Task: estimate the HSE06 on r2SCAN geometries result for an O atom (bonded to 1 Ga and 2 Zn; 2.96 Å from the defect) at an O vacancy (charge +2; the missing O was bonded to 4 Zn; nearest metals Zn at 1.9 Å, Zn at 2.0 Å, Zn at 2.2 Å, Zn at 2.5 Å and Zn at 3.4 Å) in a-In–Ga–Zn–O with cation ratio In:Ga:Zn = 1:1:4 (remark: such values missed their lab check; a learned potential made the glass; includes a lasting rearrangement of the glass).
Answer: ¹⁷O NMR quadrupolar coupling parameter C_Q 4.88 MHz

Q: What does DFT (LDA) give for Zn-Mo co-doped h-BN-like GaN (25% Zn, 8.33% Mo of cation sites), constrained to be planar (fully relaxed, single Ga32Zn12Mo4N48 SQS) (remark: not checked against measurements; an electronic state is unsure; a structure has almost no gap, so the k-mesh may be too coarse; a structure wasn't relaxed in its final electronic state)?
A: The E − Ewz is 319.3 meV per formula unit.

Task: estimate the PBEsol on HSE06 geometries result for an oxygen atom occupying a nitrogen lattice site paired with a zirconium atom occupying an aluminum lattice site (O(N)–Zr(Al)) in wurtzite aluminum nitride (#186) (charge 0, spin 1, about Cs symmetry, nucleus: Zr with 4 N at 2.10 to 2.69 Å and 1 O at 2.21 Å, part of the defect and with the most spin) (remark: hardly checked against measurements for such a metal; the ground state is unsure; much of the isotropic part may be the PAW potential's error; the isotropic part is numerically unsure by about 3 MHz; the orbital term is left out, and may be large; the isotropic part lacks core polarization).
Answer: isotropic component of the ⁹¹Zr hyperfine tensor 34.4 MHz

Task: estimate the HSE06 ΔSCF on r2SCAN+rVV10 geometries result for a C atom (in a molecule with no bond to the surface; bonded to H, 2 C and Ru; one of 8 alike) of intact adsorbed Ru(EtCp)2 on hydroxylated (0001) surface of α-Al2O3 with a bridging OH density of 15.3 nm⁻² (adsorbed at a surface density of 0.73 × 10¹⁴ per cm²) (remark: not checked against measurements).
Answer: core-level C 1s binding-energy shift (relative to C bonded to H, 2 C and Ru in gaseous Ru(EtCp)2, a mean over 8 such atoms) -0.95 eV

Task: estimate the r2SCAN+rVV10//rev-vdW-DF2 result for an adlayer of CH3O on Co/Si-terminated CoSi2(110) (1.21 nm² cell) (remark: not checked against measurements).
Answer: average formation energy per adsorbate at a coverage of 0.8 nm⁻², relative to gas-phase CH4, H2O and H2 -0.16 eV, average formation energy per adsorbate at a coverage of 3.3 nm⁻², relative to gas-phase CH4, H2O and H2 -0.09 eV, average formation energy per adsorbate at a coverage of 4.9 nm⁻², relative to gas-phase CH4, H2O and H2 0.04 eV, average formation energy per adsorbate at a coverage of 6.6 nm⁻², relative to gas-phase CH4, H2O and H2 0.11 eV, average formation energy per adsorbate at a coverage of 8.2 nm⁻², relative to gas-phase CH4, H2O and H2 0.25 eV and average formation energy per adsorbate at a coverage of 9.9 nm⁻², relative to gas-phase CH4, H2O and H2 0.48 eV

Q: What does HISS give for F at an N vacancy near the interface of hexagonal BN with monolayer WSe2 (1.9 Å into the h-BN from interface 1) (remark: one site in one model; includes a wider rearrangement of the stack; its depth differs with its charge; not checked against measurements)?
A: The binding energy Eb referenced to an isolated F atom, positive for a bound state, with the defect charge unchanged at 0 is 6.20 eV, the Eb (>0 bound, free F atom reference) at midgap EF in ML WSe2 is 5.20 eV and the E_bind (free F atom reference, >0 = bound), EF = E_CBM of single-layer WSe2 is 6.11 eV.

Task: estimate the r2SCAN+rVV10 result for a surface W atom (bonded to 10 W, and to 2 C of the adsorbate; 0.1 Å below the adsorbate-free surface's top heavy atom) beside intact adsorbed hexafluorobutadiene on clean W(110) surface (adsorbed at a surface density of 0.88 × 10¹⁴ per cm²) (remark: at best metastable, as a reacted form is lower).
Answer: shortest W-W bond distance 2.64 Å, length of the longest tungsten–tungsten bond 3.19 Å, shortest W–C bond length to the adsorbate 2.21 Å and d_max(W–C) to the adsorbate 2.31 Å

Q: What does ωB97M-V//ωB97X-D3(BJ) give for gaseous RhCp(CO)(thf) (name: carbonyl(cyclopentadienyl)(tetrahydrofuran)rhodium)?
A: The Rh 4d contribution to the hole orbital after ionisation without geometry relaxation is 50 %, the C 2p contribution to the hole orbital after ionisation without geometry relaxation is 43 %, the O 2p contribution to the hole orbital after ionisation without geometry relaxation is 4 % and the RMS radius of the orbital vacated by vertical ionization is 1.9 Å.

Q: What does DFT-r2SCAN give for an O atom (bonded to 2 In and 1 Zn; to 3 In and 1 Zn without the defect; 2.69 Å from the defect) at an O vacancy holding one H (charge +1; as H on metal; the missing O was bonded to 2 In and 1 Ga; nearest metals Ga at 1.8 Å, In at 2.5 Å, In at 2.5 Å, Zn at 3.2 Å and In at 3.6 Å) in a-In–Ga–Zn–O with cation ratio In:Ga:Zn = 5:1:6 (remark: not checked against measurements; a learned potential made the glass; without the cell's charged background, about 0.2 eV higher per unit of positive charge; with the core hole its sign may differ)?
A: The O 1s binding energy shift without final-state effects, relative to the O average in the defect-free film is -0.01 eV and the change in the atom's initial-state O 1s binding energy on introducing the defect is 0.01 eV.

Task: estimate the HSE06-D3(BJ)//r2SCAN+rVV10 with a CCSD(T) cluster correction result for the etch step (*Si)3CH + CF3(g) → (*Si)3C• + CHF3(g) (CF3• taking H) on 4H-SiC(000-1) with a single hydrogen atom chemisorbed on each first-layer C atom (simulation cell of 0.98 nm²) (remark: this method missed its lab check on barriers; on the hexagonally stacked one of this polytype's two terraces; semilocal DFT tends to lower or remove radicals' barriers).
Answer: activation energy Ea with respect to the adsorbed reactant state 0.31 eV, ΔETS vs. isolated reactants 0.16 eV, energy barrier for the back reaction from the adsorbed product complex 0.73 eV and overall activation energy (maximum energy rise from any state to any later state, desorption included) 0.31 eV

Task: estimate the DFT-HSE06 result for the Ga vacancy-3H complex in the near-interface region of Al2O3 on GaN(0001) (3.4 Å deep in GaN, interface 1, Ga-face (0001) GaN/Al2O3) (remark: one site in one model).
Answer: net spin moment, q = +2 0.00 μB

Task: estimate the DFT-r2SCAN result for C on Si's site near the interface of SiO2 on 4H-SiC(11-20) (2.0 Å into the amorphous SiO2 from interface 2, at a site bonded to 1 C + 3 O, Fermi level at the VBM of 4H-SiC, against graphite and Si) (remark: one site in one model; not converged with the cell's size; not checked against measurements).
Answer: formation energy (q = -2) 12.00 eV

Task: estimate the DFT-r2SCAN result for an O atom (bonded to 4 In; 3.29 Å from the defect) at an O vacancy holding two H (charge +2; as one H on metal and a hydroxyl; the missing O was bonded to 2 In and 2 Zn; nearest metals Zn at 2.2 Å, In at 2.2 Å, Zn at 2.3 Å, In at 2.6 Å and In at 2.9 Å) in amorphous In-Zn-O with In:Zn = 2:1 (remark: such values missed their lab check; a learned potential made the glass; includes a lasting rearrangement of the glass).
Answer: ¹⁷O NMR quadrupolar coupling parameter C_Q -1.64 MHz and EFG asymmetry parameter η 0.30

Task: estimate the PW6B95-D3(BJ)//ωB97X-D3(BJ) result for the reaction of BCl2OCH3 with CH3OH to form BCl(OCH3)2 and HCl in the gas phase (remark: the same calculation in ωB97M-V missed its lab check on activation energies).
Answer: 298 K activation enthalpy for the singlet channel measured from the separated-reactant asymptote 24.3 kJ mol⁻¹

Task: estimate the r2SCAN+rVV10//rev-vdW-DF2 result for the reaction Co(Me-amd)2(g) + 1/2 (CH3)2NNH2(g) → Co(s) + 9/2 C2H4(g) + 11/6 N2(g) + 4/3 NH3(g) (Me-amd: N,N'-dimethylacetamidinate) (remark: this method missed its lab check, putting depositions too far uphill).
Answer: electronic contribution to the reaction energy 1.70 eV, free energy of reaction, ΔGr, at 200 °C and a partial pressure of 1 bar for each gas -3.06 eV, free energy of reaction, ΔGr, at 300 °C and a partial pressure of 1 bar for each gas -3.95 eV and free energy of reaction, ΔGr, at 400 °C and a partial pressure of 1 bar for each gas -4.83 eV

Q: What does DD-RSH-CAM give for a nickel atom occupying a niobium lattice site (Ni(Nb)) in ferroelectric lithium niobate (remark: less sure for a partly filled d or f shell; an unsure finite-size correction; a charge may not be stable; this method missed its lab check)?
A: The trap level Et − Ev (−3/−5) is 5.64 eV and the trap depth Ec − Et (−3/−5) is 0.56 eV.

Task: estimate the DFT-PBEsol result for carbon atoms inserted at random interstitial positions in tetragonal TiAl (titanium aluminide) (#123) (concentration of 5.9 per 100 host sites).
Answer: theoretical density 3.93 g/cm³ and volumetric strain with respect to the ideal crystal with an equal number of sites (error bar of at least 0.5 percentage points) 2.2 %

Task: estimate the HSE06 on r2SCAN geometries result for Tl-doped 3C-SiC (F-43m) with 6.25% of the C sites substituted (3.0×10²¹ cm⁻³) (without spin-orbit coupling, periodic arrangement of neutral dopant atoms, undoped bulk r2SCAN cell dimensions) (remark: not checked against measurements; one dopant per cell can't show mixed charge states).
Answer: number of free charge carriers in the host bands per impurity atom 0.00

Task: estimate the LC-ωPBE-D3(BJ)/SMD//B3LYP-D4 result for the aqueous cleavage of the Si-H bond of Si(SiH3)F2-H (a cluster model of silicon) by acid hydrolysis with H3O⁺ (3 further explicit waters, etchant at 1 mol/L, associative path) (remark: this method missed its lab check; the change with temperature is unreliable; probably too high, as the hydronium must stay beside the bond).
Answer: common logarithm of the transition-state theory (TST) rate per bond per second in 1 molar etchant at 80 °C -3.8 and common logarithm of the transition-state theory (TST) rate per bond per second in 1 molar etchant at 160 °C -2.6

Task: estimate the DFT-HSE06 result for a gallium atom occupying a phosphorus lattice site (Ga(P)) in zinc-blende indium phosphide (#216) (charge 0, spin 1, about C3v symmetry, nucleus: In with 4 P at 2.55 to 2.56 Å, 6.55 Å from the atom with the most spin, mean of 3 alike) (remark: the ground state is unsure; the isotropic part lacks core polarization).
Answer: A(¹¹⁵In) principal value (smallest in magnitude) 9.08 MHz, A(¹¹⁵In) principal value (second largest in magnitude) 9.32 MHz and largest-magnitude principal value of the ¹¹⁵In hyperfine tensor 15.4 MHz

Task: estimate the LC-ωPBE result for Si dangling bond back-bonded to one Ge, one O and one Si near the interface of HfO2/SiO2 on Si0.5Ge0.5(001) pseudomorphically strained to Si (0.7 Å into the Si0.5Ge0.5 from interface 1, the upper (001) face of Si0.5Ge0.5 against SiO2, total charge 0, reaction: Si• + NH3 → Si-NH2 + H) (remark: one path at one site in one model; the released atom ends up bonded, not free; more than one step, with one saddle converged; not checked against measurements).
Answer: apparent reaction barrier measured from the isolated neutral dangling bond and gaseous NH3 1.29 eV

Q: What does HSE06 (relaxed in HSE06) give for interstitial H in amorphous In-Ga-Zn oxide (In:Ga:Zn = 2:2:1) (168-atom sample no. 8, Fermi level at the conduction band minimum, against ½H2) (remark: a learned potential made the glass; the activation energy is too high, to judge by measurements)?
A: The combined formation (lowest) and long-range migration energy, E_f + Eb, in the +1 charge state is 0.19 eV.

Q: What does ωB97M-V/SMD//B3LYP-D4 give for Si–Si scission by aqueous N(CH3)4⁺/OH⁻ in SiHF2-SiH3 (Si cluster model) (3 more waters included explicitly, 1 mol dm⁻³ etchant with its components already associated, proceeds associatively) (remark: this method missed its lab check)?
A: The electronic energy of INT (adduct) relative to infinitely separated reactants is -134.1 kJ mol⁻¹, the TS2 electronic energy relative to separated reactants (Si-Si bond breaking, H transfer) is -69.2 kJ mol⁻¹ and the product complex (PC) electronic energy relative to infinitely separated reactants is -245.8 kJ mol⁻¹.

Q: What does HSE06//r2SCAN+rVV10 give for the reaction O(surface) + 2 HF(g) → 2 F(surface) + H2O(g) on m-WO3(001), clean before modification, with 0.9 O nm⁻² converted to 2 F each (surface area of 1.08 nm² per cell) (remark: not checked against measurements)?
A: The mean energy of reaction for building up this coverage from zero is -0.61 eV.